1. clean Ru(0001) surface, reaction Ru(chd)(CO)3 → Ru(chd)(CO)2* + CO* (Ru(chd)(CO)3 = tricarbonyl(1,3-cyclohexadiene)ruthenium) at a full inhibitor layer of trimethoxy(propyl)silane (bound by Si(nPr)(OMe)3 → SiC6H15O3* + ½ H2; 1.9 per nm²), 1.57 nm² supercell: optB88-vdW//r²SCAN+rVV10 (remark: not checked against measurements; the inhibitors move aside, over an unknown barrier) final-state energy with products adsorbed, relative to reactants at infinite separation -1.80 eV
2. bare Mo(110), reaction Hf(NMe2)4 → C8H23HfN4* + H* (by C-H scission; Hf(NMe2)4 = tetrakis(dimethylamido)hafnium) at a full inhibitor layer of butanal (bound by butanal → C4H7O* + ½ H2; 5.9 per nm²), less one molecule per cell,, 1.54 nm² cell: optB88-vdW//r²SCAN+rVV10 (remark: not checked against measurements; a product has no bond to the surface, and might desorb) final-state energy with products adsorbed, relative to reactants at infinite separation 0.13 eV
3. the reaction AlH3(N(CH3)3)* → AlH2(N(CH3)3)* + H* on Rh(111): optB88-vdW//rev-vdW-DF2 (remark: this method puts whole depositions too far uphill) reaction energy at infinite separation of the adsorbed species -0.08 eV
4. methylated amorphous SiO2 as a model for SiOCH, with 2.8 Si–CH3 nm⁻² and 1.4 OH nm⁻², reaction O-H* + SiH2I2 → O-SiH2I* + HI, 1.45 nm² supercell: optB88-vdW//r²SCAN+rVV10 (remark: not checked against measurements; one patch of a glass that a learned potential made; the slab may have a lower form) final-state energy with products adsorbed, relative to reactants at infinite separation -0.87 eV, reaction energy from the separated reactants to the separated products -0.65 eV, reaction energy for desorption of the gaseous product 0.23 eV